First-principles data

Calculations on CuPAsI (Pmm2) with GGA-PBEsol yield a frequency of the lowest Γ-point optical mode (negative values denote imaginary frequencies) of -43.11 1/cm. Calculations on ordered TaSi₀.₇₅Ge₀.₂₅ (Cmmm) with PET-OMAD-S (machine-learned potential) yield a frequency of the lowest Γ-point optical mode (negative values denote imaginary frequencies) of -93.79 1/cm. Calculations on Zn₃SiSe (P3m1) with MACE-MPA-0 (machine-learned potential) yield a frequency of the lowest Γ-point optical mode (negative values denote imaginary frequencies) of 19.16 1/cm. Calculations on Hg2Zn2S3Se (P3m1) with GGA-PBEsol yield a frequency of the lowest Γ-point optical mode (negative values denote imaginary frequencies) of 19.54 1/cm. Calculations on CoSbS (P2₁3) (-1.6% (001) biaxial strain) with GGA-PBEsol yield a frequency of the lowest Γ-point optical mode (negative values denote imaginary frequencies) of 115.4 1/cm. Calculations on ordered Cd₀.₅Zn₀.₅S₀.₇₅Se₀.₂₅ (P3m1) with GGA-PBEsol yield a frequency of the lowest Γ-point optical mode (negative values denote imaginary frequencies) of 32.19 1/cm. With MACE-MPA-0 (machine-learned potential), we obtain for Ti₂CO₂ (I4̄m2) (8 GPa) a frequency of the lowest Γ-point optical mode (negative values denote imaginary frequencies) of 166.6 1/cm. Calculations on wurtzite InN (P6₃mc) (+2.25% [112̄0]/[0001] shear strain) with PET-OMAD-S (machine-learned potential) yield a frequency of the lowest Γ-point optical mode (negative values denote imaginary frequencies) of 79.28 1/cm.